At the rev-vdW-DF2 level, L12 MnPt3 (space group Pm-3m) shows a density of states within about 0.2 eV of the Fermi level of 0.804 states/eV per atom, a mean Fermi velocity of 3.925 10⁵ m/s, a spin polarisation near the Fermi level of 24.92 %, a shear modulus (Hill average) of 95.63 GPa, a Young's modulus (Hill average) of 252.3 GPa and an elastic constant C11 of 324.7 GPa. At the WC level, α-B shows a hole mass (harmonic mean over directions) of 0.281 m_e. In the lab, B (β-rhombohedral, R-3m) shows a hole mass of 1.8 m_e. According to MACE-MPA-0 (machine-learned potential), rhombohedral Mn3CdLi2O8 (space group R-3m, No. 166) ((11-20) in-plane biaxial strain of +3%) has a volume of 12.4 Å³/atom. At the vdW-DF level, monoclinic ScGa2BN4 (space group Pm, No. 6) (with the lattice vectors of Ga2AlBN4) (remark: doubtful) shows a hole mass (harmonic mean over directions) of 2.829 m_e. At the GGA-PBE level, cubic ordered Si0.125Ge0.875 (space group P-43m, No. 215) shows a lowest optical phonon at the zone centre (negative if imaginary) of 74.14 cm⁻¹. At the PET-OMat-S (machine-learned potential) level, monoclinic GaAlNAs (space group Pm, No. 6) shows a lowest optical phonon at the zone centre (negative if imaginary) of 51.88 cm⁻¹. According to GGA-PBE, orthorhombic CrFe2CGe (space group Cmcm, No. 63) has a formation energy of 0.01 eV/atom. At the HSE06@PBE level, rhombohedral Ta2LiKO6 (space group R3, No. 146) shows a calculated band gap of 4.68 eV. According to MACE-MPA-0 (machine-learned potential), monoclinic ordered Sn0.2Si0.8 (space group Cm, No. 8) ((010) in-plane biaxial strain of -1%) has an energy relative to the unstrained cell of 2.161 meV/atom and a mean in-plane stress, positive in tension of -1.489 GPa. According to HSEsol, rhombohedral TiZrMg2S6 (space group R3, No. 146) (ε_[11-20] = -2%, uniaxial) has a calculated smallest direct gap of 2.213 eV. According to DFT-LDA, orthorhombic NbVSe4 (space group Cmmm, No. 65) ((001) in-plane biaxial strain of +1%) has a density of states within about 0.2 eV of the Fermi level of 0.760 states/eV per atom and a largest spin moment on one atom of 0.000 μB. At the GGA-PBEsol level, CdInAlO4 (space group R3m) (+0.75% biaxial strain in the (0001) plane) (remark: doubtful) shows a static dielectric constant of 10.7. According to HSE06@PBE, monoclinic Ga3In3S2Se4 (space group Cm, No. 8) (ε_[100] = -1%, uniaxial) has a calculated smallest direct gap of 1.375 eV. According to SevenNet-0 (machine-learned potential), SnGeTi4O12 (space group C2) has a bulk modulus of 10 GPa. According to PET-OMat-S (machine-learned potential), Pb2AsVO6 (space group P4/mmm) has a bulk modulus of 155 GPa. According to GGA-PBE, trigonal ordered W0.25Mo0.75N (space group P-3m1, No. 164) ((0001) in-plane biaxial strain of +3%) has a volume of 10.5 Å³/atom. At the vdW-DF-cx level, Pt (space group Fm-3m) shows a bulk modulus of 278 GPa. Measurements on Pt (Fm-3m) find a bulk modulus of 278.3 GPa (fcc). At the r²SCAN level, monoclinic Cd4SSeTe2 (space group Pm, No. 6) ((001) in-plane biaxial strain of -1.2%) shows a calculated smallest direct gap of 0.578 eV. According to PW91, rhombohedral AlInO3 (space group R-3c, No. 167) has an elastic constant C13 of 82.82 GPa, an elastic constant C33 of 293.1 GPa, an elastic constant C44 of 91.98 GPa, a Poisson's ratio (Hill average) of 0.278, a longitudinal speed of sound in a polycrystal of 7.118 km/s and a transverse speed of sound in a polycrystal of 3.946 km/s. At the LDA+U level, Fe2OF3 (space group Cmcm) (+0.5% biaxial strain in the (001) plane) (remark: not the ground state) shows a largest spin moment on one atom of 4.061 μB. According to r2SCAN+rVV10, WMoS4 (space group P-6m2) (+2.25% biaxial strain in the (0001) plane) has an energy relative to the unstrained cell of 16.29 meV/atom and a mean in-plane stress, positive in tension of 6.277 GPa. According to DFT-LDA, β-cristobalite SiO2 (space group I-42d, No. 122) ((001) in-plane biaxial strain of +1%) has a calculated band gap of 5.77 eV. As measured, unstrained SiO2 (quartz, P3121) has a band gap of 9.0 eV (approximate). At the GGA-PBE level, monoclinic FeNi (space group C2/m, No. 12) (+1.5% biaxial (100) strain at constant perpendicular cell length) shows a density of states within about 0.2 eV of the Fermi level of 0.878 states/eV per atom, a mean Fermi velocity of 3.020 10⁵ m/s, a spin polarisation near the Fermi level of -63.62 %, a largest spin moment on one atom of 2.684 μB, an energy relative to the unstrained cell of 6.439 meV/atom and a mean in-plane stress, positive in tension of 6.104 GPa. Experimentally, unstrained Fe0.5Ni0.5 (alloy, Fm-3m) has an ordered moment of 2.54 μB (single crystal, for Fe, 300 K, disordered, neutron scattering). At the r²SCAN level, monoclinic ZrHf6N7 (space group C2/m, No. 12) shows a density of states within about 0.4 eV of the Fermi level of 0.298 states/eV per atom.